Calculated properties

Calculations on AsPO5 (P2_12_12_1, orthorhombic) with TASK yield a calculated energy difference ΔE_g between the smallest direct and fundamental band gaps in TASK of 0.03 eV.
Calculations on HgTeSe2(111) surface (C2/m, monoclinic) with r2SCAN+rVV10 yield a γ_surf of 0.32 J/m2.
Calculations on La2Pd4GaGe3 (P-4m2) with DFT-r2SCAN yield an atomic volume of 19.4 Å³ per atom.
Calculations on Rh4Ge3As (Pm, monoclinic) with DFT-r2SCAN yield a calculated electronic band gap of 0.00 eV.
With DFT-r2SCAN, we obtain for Zr3ON(131) surface (C2/m, monoclinic) a γ_surf of 1.47 J/m2.
Calculations on GdMgScO4 (Pnma, orthorhombic) (temperature: 300) with DFT-r2SCAN (remark: without scattering by spins) yield a max. principal κ_L (300 K, BTE, r2SCAN) of 7.54 W/(m·K), an average LTC at 300 K excluding isotope scattering, from r2SCAN Boltzmann transport calculations of 4.95 W/(m·K), a phononic thermal conductivity κ_ph parallel to the crystallographic a axis at 300 K from the BTE at the r2SCAN level of 3.69 W/(m·K), a component of the lattice thermal conductivity tensor along b at 300 K (DFT-r2SCAN, BTE) of 7.54 W/(m·K) and a lattice thermal conductivity along the c axis at 300 K (BTE, r2SCAN) of 3.50 W/(m·K).
Calculations on TiSn4O10 (P-1, triclinic) with evGW0 from r2SCAN yield a minimum direct band gap (evGW0) of 4.27 eV.
Calculations on MgZr2O5 (Cmcm, orthorhombic) with DFT-r2SCAN yield an ε_∞ (r2SCAN) of 3.73.
Calculations on Rh3Sb (Pm-3m, cubic) with DFT-r2SCAN yield a current spin polarisation (positive for majority spin) of 0.00 %, an ω_p,min over all directions of 3.58 eV, a highest Drude plasma frequency along any direction of 3.58 eV, a resistivity scaling figure of merit ρ_0 × λ of 17.4 10⁻¹⁶ Ω m², a ρ × λ (best axis) of 17.4 10⁻¹⁶ Ω m² and a resistivity–mean free path product along the least favorable axis of 17.4 10⁻¹⁶ Ω m².
With DFT-r2SCAN, we obtain for Zr2Cu7 (C2/m, monoclinic) a K_0 of 152 GPa.
Calculations on Ti2Pd2Au(001) surface (Cmcm, orthorhombic) with DFT-r2SCAN yield a work function Φ of 4.34 eV.
Calculations on CrFeSi2 (P2_1, monoclinic) with DFT-r2SCAN yield a heat of formation of -0.21 eV atom⁻¹.
Calculations on Sr2CaPd (Pnma, orthorhombic) with DFT-r2SCAN yield a heat of formation of -0.37 eV atom⁻¹.
Calculations on InTi3Se6 (P-3m1, trigonal) with r2SCAN+rVV10 yield a volumetric mass density of 5.43 g/cm³, an energy relative to competing phases of 41 meV atom⁻¹, an atomisation energy per atom of 4.54 eV atom⁻¹ and a density of states at the Fermi energy of 0.37 per eV per atom.
Calculations on TlBiS2 (thallium bismuth disulfide) (R-3m, rhombohedral) with Boltzmann equation in r2SCAN yield an average phonon linewidth-to-frequency ratio at 300 K from the Boltzmann transport equation with r2SCAN of 10.17 %.
With r2SCAN+rVV10, we obtain for InZr4Se8 (R-3m, rhombohedral) a K_0 of 23 GPa.